Ag₂TlAlS₄ in I4̄ was studied in GGA-PBEsol, where its shear modulus (Hill average) equals 17.10 GPa, its Young's modulus (Hill average) equals 47.14 GPa, its elastic constant C11 equals 80.08 GPa, its elastic constant C12 equals 58.74 GPa, its elastic constant C13 equals 57.44 GPa and its elastic constant C33 equals 75.19 GPa.
Mg5Zr4 in I4/mmm was studied in EAM (force field), where its shear modulus (Hill average) equals 27.82 GPa, its Young's modulus (Hill average) equals 74.83 GPa, its elastic constant C11 equals 118.8 GPa, its elastic constant C12 equals 40.92 GPa, its elastic constant C13 equals 78.04 GPa and its elastic constant C33 equals 100.8 GPa.
Cd₂Zn₃S₃Se₂ in Imm2 was studied in PET-OMAD-S+D3(BJ) (machine-learned potential), where its shear modulus (Hill average) equals 23.29 GPa, its Young's modulus (Hill average) equals 62.84 GPa, its Poisson's ratio (Hill average) equals 0.349, its longitudinal speed of sound in a polycrystal equals 4.428 km/s, its transverse speed of sound in a polycrystal equals 2.133 km/s and its elastic Debye temperature equals 255.2 K.
NbV4Ru in Amm2 was studied in PET-OMAD-S (machine-learned potential), where its shear modulus (Hill average) equals 58.13 GPa, its Young's modulus (Hill average) equals 158.5 GPa, its highest zone-centre vibration of the computed cell equals 296.4 cm⁻¹, its energy of mixing from Nb5Ru and V5Ru in the Cmmm structure equals 39.15 meV/atom, its Poisson's ratio (Hill average) equals 0.363 and its longitudinal speed of sound in a polycrystal equals 5.794 km/s.